Calculated properties

We ran harmonic transition-state theory on optB88-vdW//rev-vdW-DF2 on MoO2Br2* → MoOBr2* + O* on Mo(110) precovered with 5.3 H/nm² (1.12 nm² cell) (remark: the same calculation in rev-vdW-DF2 missed its lab check on clean surfaces' barriers; the barrier may be too high, as the path starts above the reactants' lowest state; may be too fast, as any rise to the separated fragments isn't counted) and found that its log10 of the reaction probability per collision from the gas (300 °C, if the layer doesn't block it) is 0.0.

When the reaction N2H4* → 2 NH2* on Ru(0001) precovered with 1.3 (EtCp) per nm² (1.59 nm² cell) is calculated with harmonic transition-state theory on r2SCAN+rVV10//rev-vdW-DF2 (remark: the same calculation in rev-vdW-DF2 missed its lab check on clean surfaces' barriers; any barrier to entering the layer is left out), the log10 of the reaction probability per collision from the gas (300 °C, if the layer doesn't block it) is 0.0.